Computed values

(010) Zn2Mg2Se3Te surface (space group Cm, monoclinic), slab thickness = 10.4 Å / HSE06 / theoretical band-gap energy 3.1 eV
Ni4Co2Fe3Mn3 (space group P4mm, tetragonal), platinum atom occupying a cobalt lattice site (next to 4 Co, 4 Fe and 4 Mn), 12.5% Pt-doped / PBEsol / unit-cell edge length a 2.450 Å / c 21.21 Å / average bond length at the dopant site (12 nearest neighbors) 2.512 Å / atomic volume change ΔΩ/Ω0 1.286 %
Mo2WNbSi2Ge6 (space group Imm2, orthorhombic) / SevenNet-l3i5 (machine-learned potential) / θD from elastic constants 408.2 K
CuIr4La2Si3 (space group P-4m2, tetragonal), neutral iridium vacancy defect (site 1 of 3), supercell size: 30 atoms / r2SCAN / mean radial displacement of the defect's first coordination shell (positive outward) -0.057 Å / maximum atomic displacement in the host lattice 0.109 Å
SiTe2 (space group C2/c, monoclinic), indium atom occupying a silicon lattice site, 1/12 substitution / r2SCAN+D3(BJ) / unit-cell edge length a 11.46 Å / cell length b 6.801 Å / c 6.501 Å / average bond length at the dopant site (4 nearest neighbors) 2.786 Å / atomic volume change ΔΩ/Ω0 0.135 %
(110) CuNaC2 surface (space group P4/mmm, tetragonal), slab thickness = 15.8 Å / r2SCAN+rVV10 / theoretical band-gap energy 1.4 eV
Ag2Rb4As2SeS7 (space group P1, triclinic), closely spaced dopants / r2SCAN50 / theoretical largest energy gap near the Fermi level 5.039 eV / theoretical energy of the lowest unoccupied state relative to the highest occupied state 5.039 eV
Ni4Cu (space group I4/m), (110) surface, 3.9 Å film / vdW-DF-cx / theoretical band-gap energy 0.0 eV
Cu8P (space group I4/mmm), (100) surface, 3.8 Å film / r2SCAN+D3(BJ) / surface formation energy 2.2 J/m2
Na2ThF6 (space group P-31m) / HSE12+SOC / theoretical Eg^dir 9.285 eV
Sc2YN3 (space group Pmmn, orthorhombic), carbon atom occupying a nitrogen lattice site (next to 4 Sc and 2 Y), 4.17% C-doped / r2SCAN / unit-cell edge length a 3.274 Å / cell length b 4.671 Å / c 9.846 Å / average bond length at the dopant site (6 nearest neighbors) 2.344 Å / atomic volume change ΔΩ/Ω0 0.501 %
MoSi2-type PdTi2 (space group I4/mmm, tetragonal), gallium atom occupying a palladium lattice site, 1/9 substitution / r2SCAN / unit-cell edge length a 3.088 Å / c 10.07 Å / average bond length at the dopant site (8 nearest neighbors) 2.748 Å / atomic volume change ΔΩ/Ω0 0.454 %
HfZn2O4 (space group Imma, orthorhombic), cadmium atom occupying a zinc lattice site (4-fold site), 1/8 substitution / r2SCAN / substitution energy 0.8 eV
Mg2SeTe (space group Cm), Ga substituting for Mg (site 4 of 4), 1 in 16 / PBEsol (remark: doubtful: it relaxed to a cell whose proportions differ from the given one's by over 8%) / total spin moment per cell 0.889 μB / largest atomic spin magnetic moment 0.211 μB
Cs4IrSO3 (space group Cm) / LDA (remark: doubtful: it includes the strain energy of another functional's geometry) / ΔH_mix relative to Cs4IrO4 (C2/m) and Cs4IrS4 (C2/m) 26.15 meV atom⁻¹
(110) Al2InTi3 surface (space group P4/mmm, tetragonal), slab thickness = 8.1 Å / vdW-DF3-opt1 / density of states within about 0.2 eV of the Fermi energy 1.168 states/eV per atom